the reaction cyclo[C(C(CH)(CH2))CCHC(CH3)CHCH]* → cyclo[C(C(CH)(CH2))CCHC(CH2)CHCH]* + H* on Ru(10-15)
functional: r²SCAN+rVV10//rev-vdW-DF2
remark: not checked against measurements
surface reaction energy ΔE, each adsorbate in its own cell: -0.52 eV